Simulation summary

Calculations on MgS2O7 (space group P1) with r²SCAN yield a magnetic moment of 0.00 μ_B/atom.
With PBEsol, we obtain for LiCuAl (space group P3m1) a magnetic moment of 0.00 μ_B/atom.
With r²SCAN, we obtain for Rb3Ta5O14 (space group P-62m) a magnetic moment of 0.00 μ_B/atom.
With HSE06, we obtain for KNa2As (space group Fm-3m) a magnetic moment of 0.00 μ_B/atom.
With PBEsol, we obtain for TaRu3 (space group Pm-3m) a magnetic moment of 0.00 μ_B/atom.
Calculations on CaPbScTaO6 (space group R3) with r²SCAN yield a magnetic moment of 0.00 μ_B/atom.
Calculations on La6Nb5SiO24 (space group P-1) with r²SCAN (remark: the magnetic order is undecided) yield a magnetic moment of 0.03 μ_B/atom.
With r²SCAN, we obtain for NH4CuAl2(NH3)F8 (space group P1) a magnetic moment of 0.00 μ_B/atom.
With HSEsol, we obtain for Ba24AuIn15P32 (space group P1) a magnetic moment of 0.00 μ_B/atom.
With r²SCAN, we obtain for Ni2Pt2Zn3Ge (space group P4/mmm) a magnetic moment of 0.00 μ_B/atom.
With r²SCAN, we obtain for Hf3GeSi2O12 (space group C2/c) a magnetic moment of 0.00 μ_B/atom.
Calculations on Bi4S3F6 (space group I-43d) with r²SCAN yield a magnetic moment of 0.00 μ_B/atom.
Calculations on BaU4Pt5 (space group Cmcm) with r²SCAN (remark: the magnetic order is undecided) yield a magnetic moment of 0.00 μ_B/atom.
Calculations on GdBiO3 (space group P42/m) with r²SCAN (remark: the magnetic order is undecided) yield a magnetic moment of 0.00 μ_B/atom.
Calculations on Zn7B36N36 (space group Cm) with r²SCAN yield a magnetic moment of 0.00 μ_B/atom.
With r²SCAN, we obtain for Hf3Ge4SbTe (space group Cmcm) a magnetic moment of 0.00 μ_B/atom.
With r²SCAN, we obtain for EuZn15Ge16As24P8 (space group P1) (remark: the magnetic order is undecided) a magnetic moment of 0.11 μ_B/atom.
With r²SCAN+rVV10, we obtain for Sn(IO3)4 (tin(IV) iodate) (space group P-1) a magnetic moment of 0.00 μ_B/atom.
With r²SCAN, we obtain for Hf3Si4AsTe (space group Cmcm) a magnetic moment of 0.00 μ_B/atom.
With r²SCAN+D4, we obtain for YB (space group R-3m) a magnetic moment of 0.00 μ_B/atom.
With r²SCAN+rVV10, we obtain for Mg2RhAgSb2 (space group P-42m) a magnetic moment of 0.00 μ_B/atom.
Calculations on Zr4Ge4Si (space group Pmmn) with r²SCAN yield a magnetic moment of 0.00 μ_B/atom.
Calculations on LiAl7O2N6 (space group Pbam) with r²SCAN yield a magnetic moment of 0.00 μ_B/atom.
Calculations on Ba8Bi4ScGa3O24 (space group I4/mmm) with r²SCAN yield a magnetic moment of 0.00 μ_B/atom.